Simulation summary

1. β-Si3N4 (P63/m), C on Si's site next to O on N's site: HSE (remark: some electrons of C_Si–O_N(-3) may be the host's own) charge-state transition level (2-/3-) referenced to the VBM 5.02 eV, charge-state transition level (2-/3-) under the CBM 0.75 eV
2. Ge1 N4 Si1 Zn2 (P2_1, no. 4), v(Si): r²SCAN with HSE06 band edges (remark: further charges may be stable) charge-state transition level (2+/+) referenced to the VBM 1.52 eV, charge-state transition level (2+/+) under the CBM 2.64 eV, charge-state transition level (+/0) referenced to the VBM 2.14 eV, charge-state transition level (+/0) under the CBM 2.02 eV, charge-state transition level (0/2-) referenced to the VBM 2.82 eV, charge-state transition level (0/2-) under the CBM 1.34 eV
3. 4H-SiC, Mg(Si)-Cl(C) complex: r²SCAN charge-state transition level (+/0) referenced to the VBM 1.98 eV, charge-state transition level (0/-) referenced to the VBM 2.39 eV
4. N5 Si3 Y1 (P2_12_12_1, no. 19), v(N), Wyckoff position 4a (0.18, 0.7, 0.7): r²SCAN with HSE06 band edges (remark: further charges may be stable) charge-state transition level (3+/+) referenced to the VBM 1.22 eV, charge-state transition level (3+/+) under the CBM 3.92 eV, charge-state transition level (+/-) referenced to the VBM 3.62 eV, charge-state transition level (+/-) under the CBM 1.52 eV, charge-state transition level (-/2-) referenced to the VBM 4.84 eV, charge-state transition level (-/2-) under the CBM 0.31 eV
5. X1 phase Y2SiO5, Fe(Y), Wyckoff position 4e at (0.03, 0.13, 0.23): HSE charge-state transition level (-/2-) referenced to the VBM 5.86 eV, charge-state transition level (-/2-) under the CBM 0.66 eV
6. Al1 O4 V1 (P-1, no. 2), Si(Al), crystallographic site 2i, (x, y, z) = (0.46, 0.38, 0.71): r²SCAN with HSE06 band edges (remark: further charges may be stable) charge-state transition level (+/0) referenced to the VBM 3.58 eV, charge-state transition level (+/0) under the CBM 1.14 eV
7. Ge3 Se2 Te1 (P3m1, no. 156), v(Ge), 1b site (1/3, 2/3, 0.32): r²SCAN+rVV10 with HSE06 band edges charge-state transition level (0/-) referenced to the VBM 0.00 eV, charge-state transition level (0/-) under the CBM 0.69 eV, charge-state transition level (-/2-) referenced to the VBM 0.00 eV, charge-state transition level (-/2-) under the CBM 0.69 eV
8. B6 Ca1 Hf1 O18 Sr6 (R-3, no. 148), H(i): r²SCAN with HSE06 band edges charge-state transition level (+/-) referenced to the VBM 3.70 eV, charge-state transition level (+/-) under the CBM 2.76 eV
9. double perovskite Ba2InTaO6, v(O): DD-RSH-CAM (remark: further charges may be stable) charge-state transition level (-/2-) referenced to the VBM 6.10 eV, charge-state transition level (-/2-) under the CBM 1.06 eV
10. anatase TiO2 (I4_1/amd, no. 141), H(i)-Mg(Ti) complex: HSE (remark: the host may rearrange around Mg_Ti–H_i(+1)) charge-state transition level (+/-) referenced to the VBM 1.01 eV, charge-state transition level (+/-) under the CBM 2.63 eV
11. Mg1 S1 (R3m, no. 160), v(S), Wyckoff position 3a (0, 0, 0.31): HSE (remark: further charges may be stable) charge-state transition level (2+/0) referenced to the VBM 2.45 eV, charge-state transition level (2+/0) under the CBM 2.08 eV, charge-state transition level (0/-) referenced to the VBM 4.47 eV, charge-state transition level (0/-) under the CBM 0.06 eV
12. GeSi2O6 (C2/c), Al on Si's site: r²SCAN with HSE06 band edges (remark: further charges may be stable) charge-state transition level (0/-) referenced to the VBM 2.43 eV, charge-state transition level (0/-) under the CBM 4.20 eV